We ran PBEsol ΔSCF on r²SCAN geometries on the Ta_Hf–Vac_Hf pair in ordered Hf0.5Zr0.5O2 (Pc) (polar orthorhombic phase, Hf and Zr in alternate (001) planes, charge -3, atom: O with 1 Ta at 1.97 Å and 2 Zr at 2.10 to 2.23 Å, 2.0 Å from the defect) (remark: such values missed their lab check) and found that its O 1s BE shift referenced to the same crystallographic site in the pristine host is -0.83 eV and its ΔE_B(O 1s) relative to the perfect-crystal O site average is -0.60 eV.
When Be_Al in alpha-aluminum oxide (charge +2, spin 3/2, about C3 symmetry, nucleus: Al with 6 O at 1.85 to 1.97 Å, 3.41 Å from the atom with the most spin, mean of 3 alike) is calculated with hybrid DFT (HSE06) (remark: the isotropic part lacks core polarization), the isotropic ²⁷Al HFCC is -1.63 MHz and the ²⁷Al dipolar hyperfine coupling b (A_∥ = a_iso + 2b) is 0.21 MHz.
We ran r²SCAN+rVV10 on a C atom (bonded to 2 H, O and C; one of 4 alike) of intact adsorbed Si(OEt)4 on bare NiSi(010), in the setting Pnma, whose b is the shortest axis (coverage 0.44 per nm²) (remark: the thin slab distorts; the surface is metastable, as it has a lower form) and found that its shortest C-H bond distance is 1.09 Å, its d_max(C–H) is 1.10 Å, its interatomic distance between bonded C and O atoms is 1.46 Å, its carbon–carbon bond length is 1.51 Å and its z coordinate relative to the highest non-hydrogen atom of the slab without adsorbate is 2.9 Å.
We ran r²SCAN-D4//ωB97X-D3(BJ) on the gas-phase dissociation BCl2(hmds) → BCl(hmds) + Cl (hmds: bis(trimethylsilyl)amido) (remark: not checked against measurements) and found that its bond dissociation energy D_0 is 4.79 eV.
We ran harmonic transition-state theory on rev-vdW-DF2 on the surface reaction Ir(CH2CHCH2)3_ads → Ir(CH2CHCH2)2(CH2CHCH)_ads + H_ads on Ir(111) with 7.4 × 10¹⁴ cm⁻² of preadsorbed O (slab cell with a surface area of 1.61 nm²) (remark: this method missed its lab check on clean surfaces' barriers; the barrier may be too low, as DFT didn't follow the whole path; any barrier to entering the layer is left out; may be too fast, as any rise to the separated fragments isn't counted) and found that its log10(reaction probability per collision from the gas) at 300 °C, site blocking by the layer ignored is -0.8.
When Mo_Ti in rutile titanium dioxide (P42/mnm) (charge 0, spin 1, about C2h symmetry, nucleus: Mo with 6 O at 1.97 to 2.05 Å, part of the defect and with the most spin) is calculated with hybrid DFT (HSE06), the Voronoi spin population of the atom is 1.507 electrons, the s-projected spin magnetization within the atom's PAW sphere is 0.007 electrons, the l = 1 component of the spin population in the atom's PAW sphere is -0.001 electrons, the d-orbital spin population in the atom's PAW sphere is 1.396 electrons and the f-orbital spin population in the atom's PAW sphere is 0.002 electrons.
When the etch step (*CH2)2(*O)SiF + H2O(g) → (*CH2)2SiF(OH) + *OH (H2O breaking the Si-O back bond; CH2 in place of two of the site's O neighbours) on α-cristobalite SiO2(101) with 4.9 single silanols per nm² (1.63 nm² cell) is calculated with HSE06-D3(BJ)//r²SCAN+rVV10 (remark: r2SCAN+rVV10 missed its lab check on barriers), the activation energy E_a with respect to the adsorbed reactant state is 1.89 eV, the ΔE_TS vs. isolated reactants is 1.24 eV and the E_a (reverse) is 0.87 eV.
We ran r²SCAN+rVV10 on Au_2/1T-SnS2 (monolayer) (unreacted adsorbed state) (remark: this method missed its lab check) and found that its energy of the non-flat (heaped or upright) geometry referenced to the flat-lying geometry is -0.08 eV.